DFT results

## Mo2WO9 (Cmmm)
SevenNet-l3i5 (machine-learned potential) results
remark: doubtful: the cell and its end members may not have kept one structure
energy of mixing from WO3 and MoO3 in the P6/mmm structure: 1.677 meV/atom